Relaxed structures from a DFT study of Cu on Ga's site next to N on As's site in GaAs (F-43m)

They can include metastable forms and reference structures, such as a clean host or a free molecule. Learned potentials proposed many of the starting structures, and made any amorphous part.

A periodic cell (As127CuGa127N, charge -2), relaxed in HSE06:
256
Lattice="-11.367 11.367 11.367 11.367 -11.367 11.367 11.367 11.367 -11.367" pbc="T T T"
Ga 11.367 8.528 -8.529
As 12.791 7.105 -7.106
As 9.941 9.945 -7.107
Ga 11.369 5.681 -5.682
Ga 8.513 8.515 -5.692
Ga 11.363 11.365 -5.684
Ga 8.498 14.183 -5.688
As 7.106 4.257 -4.258
As 12.787 4.256 -4.257
As 9.944 7.104 -4.263
As 7.085 9.934 -4.276
As 9.94 12.782 -4.264
As 7.096 15.622 -4.264
Ga 17.068 2.855 -2.856
Ga 5.638 8.507 -2.887
Ga 8.508 11.358 -2.853
Ga 5.669 14.19 -2.856
Ga 5.693 2.831 -2.831
Ga 11.376 2.822 -2.823
Ga 8.526 5.676 -2.837
Ga 14.215 5.686 -2.848
Ga 11.366 8.527 -2.842
As 7.113 1.411 -1.412
As 12.781 1.393 -1.394
As 18.477 1.427 -1.428
As 4.267 4.257 -1.418
As 9.947 4.253 -1.415
As 15.636 4.264 -1.428
As 7.082 7.104 -1.443
As 12.788 7.104 -1.422
As 4.249 9.934 -1.44
As 9.941 9.949 -1.424
As 7.097 12.782 -1.428
As 4.261 15.622 -1.428
As 1.421 18.47 -1.422
Ga 5.708 -0.02 0.019
Ga 17.044 0.007 -0.007
Ga 2.848 2.837 0.001
Ga 8.544 2.816 0.019
Ga 14.215 2.831 -0.005
Ga 5.688 5.676 0.001
Ga 11.37 5.676 0.002
Ga 2.833 8.515 -0.011
Ga 8.511 8.523 -0.013
Ga 5.671 11.358 -0.016
Ga 2.837 14.183 -0.027
Ga 8.517 14.214 -0.007
Ga 11.423 -0.084 0.083
As 1.421 -1.414 1.414
As 7.136 -1.432 1.431
As 18.457 -1.423 1.422
As 4.271 1.414 1.422
As 9.956 1.389 1.431
As 15.627 1.416 1.423
As 1.421 4.262 1.419
As 7.11 4.253 1.422
As 12.788 4.253 1.421
As 4.262 7.104 1.419
As 9.938 7.103 1.414
As 1.418 9.945 1.416
As 7.1 9.949 1.416
As 4.261 12.782 1.415
As 1.423 15.617 1.408
As 12.705 -1.555 1.555
Ga 5.711 -2.847 2.846
Ga 17.013 -2.84 2.839
Ga 14.164 -0.054 2.774
Ga 2.848 -0.002 2.845
Ga 19.88 -0.003 2.837
Ga -0.003 2.842 2.841
Ga 11.371 2.813 2.846
Ga 17.046 2.834 2.832
Ga 2.843 5.681 2.844
Ga 8.526 5.676 2.845
Ga 14.211 5.677 2.832
Ga -0.004 8.528 2.842
Ga 5.683 8.527 2.841
Ga 11.363 8.525 2.838
Ga 2.841 11.365 2.838
Ga 8.527 11.379 2.837
Ga -0.001 14.208 2.839
Ga 5.69 14.212 2.832
Ga 2.847 17.047 2.832
Ga 8.608 -0.084 2.898
Ga 5.702 2.822 2.852
Cu 11.681 -3.156 3.157
As 10.079 -1.555 4.18
As 15.519 -1.507 4.25
As 7.141 -4.257 4.256
As 18.45 -4.264 4.264
As 4.271 -1.421 4.263
As 1.421 1.421 4.263
As 7.131 1.393 4.257
As 12.781 1.383 4.256
As 18.43 1.383 4.265
As -1.434 4.251 4.266
As 4.268 4.256 4.262
As 9.945 4.253 4.263
As 15.625 4.255 4.26
As -4.264 7.103 4.263
As 1.419 7.105 4.266
As 7.103 7.104 4.264
As 12.786 7.101 4.261
As 9.947 9.95 4.26
As -1.429 9.953 4.264
As 4.274 9.959 4.266
As 1.421 12.788 4.263
As 7.142 12.828 4.265
As -1.423 15.629 4.263
As 4.269 15.633 4.26
N 12.909 -4.385 4.385
Ga 11.638 -5.451 5.45
Ga 13.975 -3.114 5.45
Ga 8.578 -2.774 5.64
Ga 11.299 -0.054 5.639
Ga 5.707 -5.66 5.659
Ga 17.032 -5.697 5.697
Ga 2.847 -2.833 5.686
Ga 16.971 -0.074 5.66
Ga 5.693 0.005 5.69
Ga 2.838 2.847 5.69
Ga 8.519 2.831 5.69
Ga 14.184 2.817 5.66
Ga -0.01 5.68 5.689
Ga 5.677 5.686 5.69
Ga 11.357 5.677 5.686
Ga 17.044 5.676 5.68
Ga -2.841 8.521 5.69
Ga 2.844 8.534 5.689
Ga 8.526 8.528 5.683
Ga -5.679 11.365 5.69
Ga 0.003 11.365 5.69
Ga 5.708 11.393 5.679
Ga -2.841 14.204 5.69
Ga 2.848 14.214 5.68
As 12.788 -7.044 7.043
As 10.032 -4.25 6.995
As 15.568 -4.264 7.043
As 12.774 -1.507 6.995
As 7.123 -7.087 7.086
As 4.269 -4.26 7.1
As 1.423 -1.408 7.116
As 7.108 -1.424 7.103
As 4.261 1.428 7.112
As 9.948 1.416 7.103
As 15.611 1.401 7.086
As 1.417 4.266 7.112
As 7.096 4.264 7.112
As 12.784 4.255 7.1
As -7.099 7.104 7.11
As -1.422 7.104 7.113
As 4.258 7.107 7.112
As 9.932 7.101 7.116
As -4.257 9.944 7.113
As 1.421 9.946 7.113
As 7.109 9.951 7.103
As -7.1 12.785 7.109
As -1.42 12.781 7.113
As 4.269 12.795 7.103
Ga 8.598 -5.661 8.446
Ga 14.185 -0.074 8.446
Ga 11.384 -8.481 8.48
Ga 14.222 -5.698 8.508
Ga 5.69 -2.832 8.521
Ga 11.364 -2.839 8.488
Ga 8.517 0.007 8.52
Ga -0.01 2.845 8.532
Ga 11.357 2.834 8.521
Ga 5.669 2.855 8.544
Ga -2.848 5.677 8.535
Ga 2.817 5.707 8.549
Ga 14.205 5.676 8.519
Ga -5.665 8.515 8.544
Ga 5.679 8.535 8.532
Ga 11.364 8.525 8.525
Ga -8.519 11.365 8.53
Ga 2.848 11.372 8.535
Ga 8.533 11.383 8.514
Ga 2.837 0.026 8.55
Ga 8.498 5.687 8.55
Ga 0.004 8.52 8.553
Ga -2.823 11.347 8.551
As 12.787 -9.925 9.924
As 9.957 -7.091 9.927
As 7.142 -4.265 9.905
As 12.789 -4.264 9.926
As 9.947 -1.422 9.933
As 12.79 1.383 9.905
As 9.942 9.95 9.943
As 4.261 -1.416 9.951
As 7.097 1.427 9.952
As 1.423 1.461 9.984
As -1.419 4.264 9.95
As 4.244 4.28 9.965
As 9.94 4.263 9.951
As -4.236 7.11 9.973
As 1.414 7.11 9.983
As 7.063 7.102 9.984
As -7.096 9.944 9.952
As -1.411 9.935 9.978
As 4.26 9.943 9.95
Ga 5.708 -5.68 11.34
Ga 11.368 -11.354 11.353
Ga 8.533 -8.514 11.351
Ga 11.376 -5.676 11.355
Ga 2.841 -2.839 11.368
Ga 8.527 -2.837 11.355
Ga -0.005 0.012 11.369
Ga 5.671 0.016 11.375
Ga 11.362 -0.003 11.355
Ga 2.818 2.92 11.44
Ga 8.508 2.853 11.375
Ga -5.674 5.677 11.361
Ga -0.069 5.727 11.42
Ga 5.604 5.706 11.44
Ga 11.363 5.683 11.368
Ga -8.519 8.521 11.369
Ga -2.759 8.468 11.45
Ga 8.512 8.53 11.369
Ga 2.797 8.593 11.42
As 9.942 -9.943 12.783
As 7.109 -7.104 12.782
As 4.274 -4.266 12.775
As 9.947 -4.261 12.783
As 1.418 -1.417 12.789
As 7.1 -1.417 12.784
As -1.42 1.434 12.789
As 4.249 1.439 12.799
As 9.941 1.424 12.784
As -4.259 4.264 12.79
As 7.085 4.276 12.799
As -7.096 7.104 12.788
As 9.941 7.106 12.789
As 1.408 4.372 12.874
As 4.152 7.117 12.874
As -1.288 7.186 12.922
Ga -2.789 5.727 14.141
Ga 8.526 -5.684 14.205
Ga 5.683 -2.842 14.206
Ga 2.833 0.011 14.218
Ga 8.511 0.013 14.21
Ga -0.004 2.878 14.206
Ga 5.638 2.886 14.226
Ga 8.513 5.691 14.218
Ga 2.608 5.916 14.48
As 4.262 -1.42 15.63
As 1.422 1.441 15.631
As 7.082 1.442 15.629
As 4.201 4.323 15.63
As -1.335 4.372 15.617
Ga 0.009 0.011 17.042
Ga -2.769 2.92 17.027
Ga 2.843 -2.845 17.052
Ga 2.855 2.859 17.064
As 1.421 -1.42 18.471
As -1.41 1.439 18.458

A periodic cell (As127CuGa127N, net moment 2 μB), relaxed in DD-r2SCAN (8.6% exact exchange):
256
Lattice="-11.3152 11.3152 11.3152 11.3152 -11.3152 11.3152 11.3152 11.3152 -11.3152" pbc="T T T"
As 9.903 9.904 -7.086
Ga 8.49 8.491 -5.665
Ga 14.139 8.488 -5.667
Ga 11.313 11.314 -5.665
Ga 8.487 14.14 -5.667
As 7.066 4.245 -4.247
As 9.9 7.073 -4.246
As 15.559 7.068 -4.247
As 7.072 9.901 -4.246
As 12.727 9.9 -4.244
As 9.899 12.729 -4.244
As 7.066 15.56 -4.247
Ga 5.647 2.825 -2.827
Ga 11.314 2.832 -2.834
Ga 14.163 5.637 -2.829
Ga 8.482 5.656 -2.829
Ga 5.655 8.483 -2.83
Ga 11.319 8.481 -2.828
Ga 8.48 11.32 -2.828
Ga 5.636 14.164 -2.829
As 7.069 1.414 -1.415
As 12.729 1.416 -1.416
As 4.215 4.216 -1.409
As 9.901 4.244 -1.415
As 15.592 4.206 -1.419
As 7.061 7.063 -1.413
As 12.741 7.059 -1.417
As 4.243 9.902 -1.415
As 9.899 9.9 -1.415
As 1.415 12.731 -1.416
As 7.058 12.742 -1.417
As 4.204 15.594 -1.419
Ga 5.648 -0.001 -0.001
Ga 11.313 0.003 0.003
Ga 16.992 0.001 0.002
Ga 2.772 2.774 -0.006
Ga 8.484 2.828 0
Ga 14.148 2.827 0.002
Ga 19.835 2.776 0.002
Ga 5.64 5.641 0.002
Ga 16.983 5.641 -0.002
Ga 11.316 5.658 0.001
Ga 2.827 8.485 0
Ga 8.481 8.482 0.001
Ga 14.146 8.481 0.001
Ga 0.002 11.314 0.004
Ga 5.656 11.317 0.001
Ga 2.826 14.149 0.002
Ga 8.479 14.147 0.001
Ga 0 16.993 0.002
Ga 5.64 16.984 -0.002
Ga 2.775 19.836 0.003
As 21.314 1.305 1.306
As 1.304 21.316 1.306
As 7.069 -1.415 1.414
As 12.73 -1.416 1.417
As 4.237 1.414 1.414
As 9.901 1.422 1.422
As 15.563 1.41 1.411
As 1.412 4.238 1.414
As 7.07 4.241 1.415
As 12.731 4.245 1.418
As 18.406 4.218 1.41
As 4.239 7.071 1.415
As 9.9 7.072 1.415
As 15.562 7.062 1.418
As 1.421 9.903 1.422
As 7.071 9.902 1.415
As -1.418 12.731 1.417
As 4.244 12.732 1.418
As 1.409 15.564 1.411
As 7.061 15.563 1.418
As 4.217 18.407 1.41
Ga 5.647 -2.827 2.825
Ga 11.314 -2.835 2.833
Ga 2.773 -0.007 2.774
Ga 8.484 -0.001 2.828
Ga 14.148 0.001 2.827
Ga 19.835 0.002 2.777
Ga -0.008 2.774 2.774
Ga 5.652 2.826 2.826
Ga 11.313 2.844 2.844
Ga 16.975 2.825 2.826
Ga 2.825 5.653 2.826
Ga 8.485 5.657 2.83
Ga 14.138 5.663 2.839
Ga -0.002 8.486 2.828
Ga 5.656 8.486 2.83
Ga 11.307 8.493 2.835
Ga 2.842 11.315 2.844
Ga 8.492 11.308 2.835
Ga 0 14.149 2.827
Ga 5.661 14.139 2.839
Ga 2.824 16.976 2.826
Ga 0.001 19.836 2.776
As 7.066 -4.248 4.245
As 4.215 -1.409 4.217
As 9.901 -1.416 4.244
As 15.592 -1.42 4.206
As 1.412 1.414 4.238
As 7.07 1.414 4.241
As 12.731 1.418 4.246
As 18.406 1.41 4.219
As -1.41 4.216 4.216
As 4.239 4.241 4.241
As 15.557 4.244 4.244
As 1.413 7.071 4.241
As 7.067 7.068 4.239
As -1.417 9.902 4.244
As 1.416 12.732 4.246
As -1.421 15.594 4.206
As 4.242 15.558 4.244
As 1.408 18.408 4.219
As 9.901 4.267 4.267
As 12.718 7.081 4.257
As 4.266 9.903 4.267
As 9.897 9.899 4.257
As 7.079 12.72 4.257
Ga 14.163 -2.829 5.638
Ga 5.64 0.002 5.641
Ga 16.983 -0.002 5.641
Ga 0.001 5.641 5.641
Ga -2.83 14.164 5.638
Ga -0.004 16.984 5.641
Ga 8.482 -2.83 5.657
Ga 11.316 0.001 5.658
Ga 2.825 2.826 5.654
Ga 8.485 2.83 5.657
Ga 14.138 2.838 5.663
Ga 5.653 5.654 5.654
Ga 11.303 5.701 5.701
Ga 16.96 5.662 5.663
Ga -2.831 8.483 5.657
Ga 2.829 8.486 5.657
Ga 8.472 8.473 5.666
Ga 14.079 8.497 5.72
Ga 0 11.317 5.658
Ga 5.7 11.304 5.701
Ga 2.837 14.14 5.663
Ga 8.496 14.08 5.72
Ga 5.661 16.961 5.663
As 9.9 -4.246 7.073
As 15.559 -4.248 7.068
As 7.061 -1.414 7.063
As 12.741 -1.417 7.06
As 4.239 1.414 7.072
As 9.9 1.415 7.073
As 15.562 1.418 7.062
As 1.413 4.241 7.072
As 7.067 4.239 7.068
As 12.718 4.256 7.081
As -1.415 7.063 7.063
As 4.237 7.068 7.068
As 9.89 7.13 7.13
As 15.541 7.083 7.083
As -4.248 9.901 7.073
As 1.413 9.902 7.073
As 7.129 9.891 7.13
As -1.418 12.742 7.06
As 4.255 12.72 7.081
As 7.081 15.542 7.083
As 1.416 15.563 7.062
As 12.631 9.898 7.167
As 9.897 12.632 7.167
Ga 8.49 -5.665 8.492
Ga 14.139 -5.667 8.488
Ga 5.655 -2.83 8.484
Ga 11.319 -2.828 8.482
Ga 2.827 -0.001 8.486
Ga 8.481 0.001 8.483
Ga 14.146 0 8.481
Ga -0.002 2.828 8.486
Ga 5.656 2.83 8.486
Ga 11.307 2.835 8.493
Ga -2.831 5.656 8.484
Ga 2.829 5.657 8.486
Ga 8.472 5.666 8.473
Ga 14.079 5.72 8.497
Ga -5.666 8.492 8.492
Ga -0.001 8.482 8.483
Ga 5.664 8.473 8.473
Ga -2.83 11.32 8.482
Ga 2.833 11.308 8.493
Ga 5.719 14.08 8.497
Ga 11.04 8.701 8.701
Ga 8.699 11.041 8.701
N 9.819 9.82 9.82
As 9.903 -7.086 9.904
As 7.072 -4.246 9.902
As 12.727 -4.245 9.9
As 4.243 -1.416 9.902
As 9.899 -1.415 9.9
As 1.421 1.422 9.903
As 7.071 1.415 9.902
As -1.417 4.244 9.902
As 4.266 4.267 9.903
As 9.897 4.257 9.899
As -4.248 7.073 9.902
As 1.413 7.072 9.902
As 7.129 7.13 9.891
As 12.631 7.166 9.898
As -7.088 9.904 9.905
As -1.416 9.9 9.9
As 4.256 9.898 9.899
As 7.165 12.632 9.898
Ga 8.7 8.701 11.041
Cu 11.019 11.02 11.021
Ga 11.313 -5.666 11.315
Ga 8.48 -2.828 11.321
Ga 0.002 0.003 11.315
Ga 5.656 0.001 11.318
Ga 2.842 2.844 11.315
Ga 8.492 2.835 11.309
Ga 0 5.658 11.318
Ga 5.7 5.701 11.305
Ga -2.83 8.481 11.321
Ga 2.833 8.493 11.309
As 9.897 7.166 12.633
As 7.165 9.898 12.633
As 9.899 -4.245 12.729
As 1.415 -1.416 12.731
As 7.058 -1.417 12.742
As -1.418 1.416 12.731
As 4.244 1.418 12.733
As 1.416 4.245 12.733
As 7.079 4.256 12.72
As -1.418 7.059 12.742
As 4.255 7.081 12.72
Ga 8.486 -5.667 14.141
Ga 2.826 0.001 14.149
Ga 8.479 0 14.148
Ga 0 2.827 14.149
Ga 5.661 2.838 14.14
Ga 2.837 5.663 14.14
Ga 8.496 5.72 14.08
Ga 5.719 8.497 14.081
Ga 5.636 -2.829 14.165
Ga -2.83 5.637 14.164
As 7.081 7.083 15.542
As 7.066 -4.248 15.561
As 4.205 -1.42 15.594
As 1.409 1.41 15.565
As 7.061 1.418 15.563
As -1.421 4.206 15.594
As 4.242 4.244 15.559
As 1.416 7.062 15.563
Ga 0 0.001 16.993
Ga 5.64 -0.002 16.985
Ga 2.824 2.825 16.977
Ga -0.004 5.641 16.985
Ga 5.661 5.662 16.961
As 4.217 1.409 18.408
As 1.408 4.218 18.408
Ga 2.775 0.002 19.836
Ga 0.001 2.776 19.836
As 1.304 1.306 21.316

A periodic cell (As127CuGa127N, charge -1, net moment 1 μB), relaxed in DD-r2SCAN (8.6% exact exchange):
256
Lattice="-11.3152 11.3152 11.3152 11.3152 -11.3152 11.3152 11.3152 11.3152 -11.3152" pbc="T T T"
Ga 11.313 8.489 -8.48
Ga 8.488 11.314 -8.48
As 7.07 7.07 -7.061
As 9.898 9.899 -7.066
As 12.694 7.067 -7.038
As 7.067 12.695 -7.038
Ga 16.967 5.657 -5.656
Ga 14.135 8.493 -5.657
Ga 5.656 16.968 -5.656
Ga 11.246 5.677 -5.591
Ga 8.487 8.488 -5.635
Ga 5.676 11.247 -5.591
As 7.066 4.306 -4.187
As 12.71 4.259 -4.232
As 4.306 7.066 -4.187
As 15.55 7.074 -4.242
As 12.722 9.901 -4.246
As 4.259 12.711 -4.232
As 9.901 12.725 -4.248
As 7.073 15.551 -4.243
As 9.813 7.083 -4.146
As 7.083 9.814 -4.147
Ga 5.645 2.844 -2.842
Ga 16.965 2.834 -2.827
Ga 11.246 2.901 -2.815
Ga 2.844 5.646 -2.842
Ga 14.12 5.678 -2.814
Ga 11.259 8.551 -2.806
Ga 2.901 11.247 -2.815
Ga 8.551 11.262 -2.808
Ga 5.677 14.122 -2.815
Ga 2.833 16.966 -2.827
Ga 8.215 5.887 -2.614
Ga 5.888 8.216 -2.614
N 6.981 6.982 -1.503
As 1.438 1.439 -1.412
As 7.071 1.433 -1.417
As 18.383 1.418 -1.412
As 12.688 1.455 -1.418
As 4.305 4.305 -1.419
As 9.8 4.346 -1.415
As 15.547 4.251 -1.413
As 1.433 7.072 -1.417
As 12.693 7.094 -1.419
As 4.346 9.801 -1.416
As 1.455 12.689 -1.418
As 7.094 12.695 -1.42
As 4.251 15.548 -1.414
As 1.417 18.384 -1.412
As 9.767 9.772 -1.335
Ga 5.883 5.882 -0.269
Cu 8.179 8.182 -0.247
Ga 11.238 11.239 -0.057
Ga 0.015 0.016 0
Ga 5.667 0.01 -0.009
Ga 11.311 0.009 0.002
Ga 16.964 0.007 0.002
Ga 2.875 2.875 -0.014
Ga 8.486 2.859 0.005
Ga 14.118 2.85 0.003
Ga 0.009 5.667 -0.009
Ga 11.239 5.722 0.011
Ga 16.967 5.656 0.007
Ga 2.859 8.486 0.005
Ga 14.121 8.485 -0.003
Ga 5.721 11.241 0.009
Ga 0.009 11.311 0.002
Ga 2.85 14.119 0.003
Ga 8.484 14.123 -0.003
Ga 0.006 16.964 0.002
Ga 5.655 16.968 0.007
As 7.073 4.343 1.328
As 4.343 7.073 1.328
As 9.751 7.162 1.34
As 7.162 9.755 1.339
As 1.418 -1.411 1.417
As 7.074 -1.412 1.413
As 12.73 -1.41 1.418
As 18.384 -1.411 1.415
As -1.411 1.419 1.416
As 4.255 1.431 1.402
As 9.897 1.425 1.412
As 15.544 1.424 1.417
As 18.382 4.234 1.426
As 1.43 4.256 1.402
As 12.692 4.277 1.406
As -1.412 7.074 1.413
As 15.55 7.074 1.413
As 1.425 9.897 1.411
As 12.702 9.899 1.402
As -1.411 12.73 1.418
As 4.277 12.693 1.406
As 9.899 12.704 1.402
As 1.423 15.544 1.417
As 7.073 15.551 1.413
As -1.412 18.384 1.415
As 4.233 18.383 1.426
Ga 5.657 -2.827 2.828
Ga 11.328 -2.83 2.843
Ga 2.839 0.014 2.82
Ga 8.489 0.009 2.827
Ga 14.149 -0.004 2.84
Ga 0.013 2.839 2.819
Ga 11.313 2.838 2.829
Ga 5.671 2.898 2.764
Ga -2.827 5.658 2.827
Ga 2.897 5.672 2.764
Ga 8.505 5.683 2.803
Ga 14.129 5.66 2.827
Ga 0.009 8.489 2.827
Ga 5.685 8.503 2.802
Ga 11.246 8.473 2.772
Ga 8.474 11.248 2.772
Ga -2.831 11.328 2.842
Ga 2.838 11.313 2.829
Ga -0.004 14.15 2.84
Ga 5.66 14.13 2.827
Ga 16.971 2.809 2.85
Ga 2.808 16.972 2.85
As 7.07 -4.244 4.244
As 4.242 -1.41 4.238
As 9.904 -1.411 4.246
As 1.42 1.421 4.234
As 12.731 1.415 4.244
As 7.068 1.452 4.207
As -1.411 4.243 4.237
As 9.895 4.248 4.24
As 15.552 4.24 4.245
As 4.256 4.256 4.229
As -4.245 7.071 4.244
As 1.451 7.069 4.207
As 7.068 7.068 4.241
As 12.697 7.079 4.217
As -1.412 9.905 4.246
As 4.25 9.895 4.238
As 9.898 9.898 4.244
As 1.415 12.731 4.244
As 7.079 12.698 4.217
As 4.239 15.552 4.245
As 12.752 -4.242 4.265
As 15.568 -1.423 4.256
As -4.243 12.753 4.265
As -1.423 15.569 4.256
Ga 5.659 0.023 5.634
Ga 2.837 2.838 5.643
Ga 0.023 5.66 5.634
Ga 14.125 8.484 5.641
Ga 8.483 14.126 5.641
Ga 8.486 -2.827 5.658
Ga 14.19 -2.842 5.7
Ga 0.006 0.007 5.653
Ga 11.327 -0.005 5.665
Ga -2.823 2.821 5.657
Ga 8.488 2.832 5.653
Ga 14.153 2.814 5.666
Ga 5.665 5.665 5.657
Ga 11.315 5.655 5.652
Ga -2.828 8.486 5.658
Ga 2.832 8.488 5.652
Ga 8.481 8.481 5.651
Ga -0.006 11.328 5.664
Ga 5.655 11.315 5.652
Ga 11.309 11.31 5.654
Ga -2.842 14.19 5.7
Ga 2.814 14.154 5.666
As 9.901 -4.243 7.072
As 7.067 -1.403 7.06
As 12.746 -1.425 7.081
As 4.243 1.419 7.065
As 9.905 1.411 7.071
As 1.419 4.243 7.065
As 7.073 4.241 7.075
As 12.734 4.236 7.072
As -1.403 7.068 7.06
As 4.241 7.073 7.075
As 9.901 7.07 7.073
As 15.549 7.072 7.064
As -4.244 9.902 7.071
As 1.411 9.906 7.07
As 7.07 9.902 7.073
As 12.727 9.901 7.073
As -1.425 12.747 7.081
As 4.236 12.735 7.071
As 7.071 15.55 7.064
Ga 11.316 -8.485 8.486
Ga 8.484 -5.66 8.483
Ga 5.651 -2.822 8.482
Ga 11.324 -2.837 8.493
Ga 2.818 0.003 8.479
Ga 8.487 -0.002 8.485
Ga 0.003 2.819 8.479
Ga 5.656 2.828 8.486
Ga 11.34 2.804 8.489
Ga -2.822 5.652 8.482
Ga 2.827 5.657 8.486
Ga 8.493 5.651 8.488
Ga -5.661 8.485 8.483
Ga -0.002 8.487 8.485
Ga 5.651 8.494 8.488
Ga 11.315 8.484 8.487
Ga -8.486 11.317 8.486
Ga -2.837 11.325 8.492
Ga 2.804 11.34 8.489
Ga 8.483 11.316 8.487
As 9.901 -7.069 9.902
As 7.068 -4.242 9.9
As 4.233 -1.415 9.899
As 9.903 -1.415 9.901
As 1.387 1.388 9.903
As 7.071 1.411 9.902
As -1.415 4.235 9.898
As 4.234 4.235 9.903
As 9.914 4.228 9.9
As -4.243 7.069 9.9
As 1.411 7.071 9.902
As 7.072 7.072 9.901
As -7.07 9.902 9.902
As -1.416 9.904 9.9
As 4.228 9.915 9.9
As 9.908 9.909 9.903
Ga 8.486 -8.484 11.318
Ga 8.485 -2.825 11.318
Ga 5.65 -0.004 11.313
Ga 2.808 2.809 11.308
Ga 8.487 2.826 11.316
Ga -0.005 5.651 11.313
Ga 5.653 5.653 11.314
Ga -8.485 8.487 11.318
Ga -2.826 8.486 11.318
Ga 2.825 8.488 11.316
Ga 8.489 8.49 11.315
As 7.07 -1.408 12.737
As 4.235 1.408 12.728
As 1.407 4.236 12.728
As 7.071 4.241 12.729
As -1.408 7.071 12.737
As 4.241 7.072 12.729
Ga 5.652 -2.831 14.143
Ga 2.808 -0.013 14.13
Ga -0.013 2.81 14.131
Ga 5.652 2.824 14.142
Ga -2.832 5.653 14.144
Ga 2.823 5.652 14.142
Ga 8.478 5.663 14.149
Ga 5.663 8.479 14.149
As 4.235 -1.415 15.553
As 1.408 1.408 15.554
As -1.415 4.236 15.553
As 4.237 4.238 15.552
Ga 5.652 0 16.969
Ga 2.822 2.823 16.966
Ga 5.644 5.645 16.979
Ga 0 5.653 16.97
As -1.415 1.413 18.388
As 4.239 1.412 18.383
As 1.412 4.24 18.383
